Calculations on Ba2ZnGa (P21/m) with r²SCAN yield a barium 5d density of states at the Fermi energy per eV per barium atom of 0.96, a zinc 3d density of states at the Fermi energy per eV per zinc atom of 0.010, a gallium 4s density of states at the Fermi energy per eV per gallium atom of 0.022 and a gallium 4p density of states at the Fermi energy per eV per gallium atom of 0.47.
With r²SCAN, we obtain for MgIr3 (Cmmm) an iridium 5d density of states at the Fermi energy per eV per iridium atom of 0.88.
With r²SCAN, we obtain for ZrTi2Ni2Pd2As4 (Pm) a zirconium 4d density of states at the Fermi energy per eV per zirconium atom of 0.35, a titanium 3d density of states at the Fermi energy per eV per titanium atom of 0.62, a nickel 3d density of states at the Fermi energy per eV per nickel atom of 0.21, a palladium 4d density of states at the Fermi energy per eV per palladium atom of 0.091, an arsenic 4s density of states at the Fermi energy per eV per arsenic atom of 0.006 and an arsenic 4p density of states at the Fermi energy per eV per arsenic atom of 0.068.
With r²SCAN, we obtain for ZrRh4Si2 (Pnma) a zirconium 4d density of states at the Fermi energy per eV per zirconium atom of 0.67, a rhodium 4d density of states at the Fermi energy per eV per rhodium atom of 0.43 and a silicon 3p density of states at the Fermi energy per eV per silicon atom of 0.20.
With r²SCAN, we obtain for Sc4CuC2Sb (P-6m2) a scandium 3d density of states at the Fermi energy per eV per scandium atom of 0.44, a copper 3d density of states at the Fermi energy per eV per copper atom of 0.058, a carbon 2p density of states at the Fermi energy per eV per carbon atom of 0.056, an antimony 5s density of states at the Fermi energy per eV per antimony atom of 0.014 and an antimony 5p density of states at the Fermi energy per eV per antimony atom of 0.33.
Calculations on Ta4Mo3Fe (Pmmm) with r²SCAN yield a tantalum 5d density of states at the Fermi energy per eV per tantalum atom of 0.32, a molybdenum 4d density of states at the Fermi energy per eV per molybdenum atom of 0.55 and an iron 3d density of states at the Fermi energy per eV per iron atom of 0.60.
With r²SCAN, we obtain for Ba3Au3Zn8 (C2/m) a barium 5d density of states at the Fermi energy per eV per barium atom of 0.58, a gold 5d density of states at the Fermi energy per eV per gold atom of 0.046 and a zinc 3d density of states at the Fermi energy per eV per zinc atom of 0.004.
Calculations on BiIrS2 (R-3m) with r²SCAN yield a bismuth 6s density of states at the Fermi energy per eV per bismuth atom of 0.032, a bismuth 6p density of states at the Fermi energy per eV per bismuth atom of 0.42, an iridium 5d density of states at the Fermi energy per eV per iridium atom of 0.091 and a sulfur 3p density of states at the Fermi energy per eV per sulfur atom of 0.044.
With r²SCAN, we obtain for Sr2Zn3Al2 (C2/m) a strontium 4d density of states at the Fermi energy per eV per strontium atom of 0.62, a zinc 3d density of states at the Fermi energy per eV per zinc atom of 0.009 and an aluminum 3p density of states at the Fermi energy per eV per aluminum atom of 0.39.
With r²SCAN, we obtain for Co6GaB2 (Immm) a cobalt 3d density of states at the Fermi energy per eV per cobalt atom of 0.95, a gallium 4s density of states at the Fermi energy per eV per gallium atom of 0.022, a gallium 4p density of states at the Fermi energy per eV per gallium atom of 0.19 and a boron 2p density of states at the Fermi energy per eV per boron atom of 0.19.
Calculations on RhAuZn2 (P4/mmm) with r²SCAN yield a rhodium 4d density of states at the Fermi energy per eV per rhodium atom of 0.28, a gold 5d density of states at the Fermi energy per eV per gold atom of 0.024 and a zinc 3d density of states at the Fermi energy per eV per zinc atom of 0.005.
With r²SCAN, we obtain for Y2RuIr3Ge4 (P-4m2) an yttrium 4d density of states at the Fermi energy per eV per yttrium atom of 0.60, a ruthenium 4d density of states at the Fermi energy per eV per ruthenium atom of 0.48, an iridium 5d density of states at the Fermi energy per eV per iridium atom of 0.36, a germanium 4s density of states at the Fermi energy per eV per germanium atom of 0.040 and a germanium 4p density of states at the Fermi energy per eV per germanium atom of 0.28.
Calculations on CrRh5Al4 (P4/mmm) with r²SCAN yield a chromium 3d density of states at the Fermi energy per eV per chromium atom of 1.69, a rhodium 4d density of states at the Fermi energy per eV per rhodium atom of 0.53 and an aluminum 3p density of states at the Fermi energy per eV per aluminum atom of 0.090.
Calculations on Ca2ZnGa (Fm-3m) with r²SCAN yield a calcium 3d density of states at the Fermi energy per eV per calcium atom of 0.38, a zinc 3d density of states at the Fermi energy per eV per zinc atom of 0.008, a gallium 4s density of states at the Fermi energy per eV per gallium atom of 0.020 and a gallium 4p density of states at the Fermi energy per eV per gallium atom of 0.80.
With r²SCAN, we obtain for CeIr2Zn20 (Fd-3m) a cerium 5d density of states at the Fermi energy per eV per cerium atom of 0.61, a cerium 4f density of states at the Fermi energy per eV per cerium atom of 2.89, an iridium 5d density of states at the Fermi energy per eV per iridium atom of 0.24 and a zinc 3d density of states at the Fermi energy per eV per zinc atom of 0.005.
Calculations on InHf5S8 (C2/m) with r²SCAN yield an indium 5s density of states at the Fermi energy per eV per indium atom of 0.033, an indium 5p density of states at the Fermi energy per eV per indium atom of 0.44, a hafnium 5d density of states at the Fermi energy per eV per hafnium atom of 1.06 and a sulfur 3p density of states at the Fermi energy per eV per sulfur atom of 0.11.
With r²SCAN, we obtain for Sr2PtGa10 (I4/mmm) a strontium 4d density of states at the Fermi energy per eV per strontium atom of 0.24, a platinum 5d density of states at the Fermi energy per eV per platinum atom of 0.11, a gallium 4s density of states at the Fermi energy per eV per gallium atom of 0.047 and a gallium 4p density of states at the Fermi energy per eV per gallium atom of 0.24.
Calculations on Pd12Cu6Ga (R-3) with r²SCAN yield a palladium 4d density of states at the Fermi energy per eV per palladium atom of 0.82, a copper 3d density of states at the Fermi energy per eV per copper atom of 0.18, a gallium 4s density of states at the Fermi energy per eV per gallium atom of 0.064 and a gallium 4p density of states at the Fermi energy per eV per gallium atom of 0.17.
Calculations on Ag3FeO4 (I-42m) with r2SCAN+U yield a silver 4d density of states at the Fermi energy per eV per silver atom of 0.46, an iron 3d density of states at the Fermi energy per eV per iron atom of 0.22 and an oxygen 2p density of states at the Fermi energy per eV per oxygen atom of 0.53.
With r²SCAN, we obtain for TiFeCo2Ir2Al2 (P-4m2) a titanium 3d density of states at the Fermi energy per eV per titanium atom of 0.30, an iron 3d density of states at the Fermi energy per eV per iron atom of 0.058, a cobalt 3d density of states at the Fermi energy per eV per cobalt atom of 0.12, an iridium 5d density of states at the Fermi energy per eV per iridium atom of 0.16 and an aluminum 3p density of states at the Fermi energy per eV per aluminum atom of 0.18.
With r²SCAN, we obtain for PtCd (P4/mmm) a platinum 5d density of states at the Fermi energy per eV per platinum atom of 0.21 and a cadmium 4d density of states at the Fermi energy per eV per cadmium atom of 0.009.
With r²SCAN, we obtain for Mg4SnSb (P4/mmm) a tin 5s density of states at the Fermi energy per eV per tin atom of 0.022, a tin 5p density of states at the Fermi energy per eV per tin atom of 0.088, an antimony 5s density of states at the Fermi energy per eV per antimony atom of 0.073 and an antimony 5p density of states at the Fermi energy per eV per antimony atom of 0.084.
With r²SCAN, we obtain for Nb2Ni9Cu (P4/mmm) a niobium 4d density of states at the Fermi energy per eV per niobium atom of 0.22, a nickel 3d density of states at the Fermi energy per eV per nickel atom of 0.44 and a copper 3d density of states at the Fermi energy per eV per copper atom of 0.29.
With r²SCAN, we obtain for Sc3MgNi4 (R-3m) a scandium 3d density of states at the Fermi energy per eV per scandium atom of 0.56 and a nickel 3d density of states at the Fermi energy per eV per nickel atom of 0.48.
With r²SCAN, we obtain for La3Mg3Zn8 (Immm) a lanthanum 5d density of states at the Fermi energy per eV per lanthanum atom of 1.38, a lanthanum 4f density of states at the Fermi energy per eV per lanthanum atom of 0.12 and a zinc 3d density of states at the Fermi energy per eV per zinc atom of 0.009.
With r2SCAN+rVV10, we obtain for SrPtSb (P-6m2) a strontium 4d density of states at the Fermi energy per eV per strontium atom of 0.26, a platinum 5d density of states at the Fermi energy per eV per platinum atom of 0.36, an antimony 5s density of states at the Fermi energy per eV per antimony atom of 0.025 and an antimony 5p density of states at the Fermi energy per eV per antimony atom of 0.60.
Calculations on Zr2CrSi2 (C2/m) with r²SCAN yield a zirconium 4d density of states at the Fermi energy per eV per zirconium atom of 0.58, a chromium 3d density of states at the Fermi energy per eV per chromium atom of 0.57 and a silicon 3p density of states at the Fermi energy per eV per silicon atom of 0.086.
Calculations on YIr (Pnma) with r²SCAN yield an yttrium 4d density of states at the Fermi energy per eV per yttrium atom of 0.12 and an iridium 5d density of states at the Fermi energy per eV per iridium atom of 0.26.
Calculations on Sc2Zr3Sb3 (P63/mcm) with r²SCAN yield a scandium 3d density of states at the Fermi energy per eV per scandium atom of 0.61, a zirconium 4d density of states at the Fermi energy per eV per zirconium atom of 1.47, an antimony 5s density of states at the Fermi energy per eV per antimony atom of 0.017 and an antimony 5p density of states at the Fermi energy per eV per antimony atom of 0.094.
Calculations on V5Fe4Co (P4/mmm) with r²SCAN yield a vanadium 3d density of states at the Fermi energy per eV per vanadium atom of 1.09, an iron 3d density of states at the Fermi energy per eV per iron atom of 0.43 and a cobalt 3d density of states at the Fermi energy per eV per cobalt atom of 0.33.
Calculations on Rh2NbGe (I4/mmm) with r²SCAN yield a rhodium 4d density of states at the Fermi energy per eV per rhodium atom of 0.52, a niobium 4d density of states at the Fermi energy per eV per niobium atom of 0.72, a germanium 4s density of states at the Fermi energy per eV per germanium atom of 0.015 and a germanium 4p density of states at the Fermi energy per eV per germanium atom of 0.20.
Calculations on Sc2Rh2Zn (Immm) with r²SCAN yield a scandium 3d density of states at the Fermi energy per eV per scandium atom of 0.59, a rhodium 4d density of states at the Fermi energy per eV per rhodium atom of 0.28 and a zinc 3d density of states at the Fermi energy per eV per zinc atom of 0.014.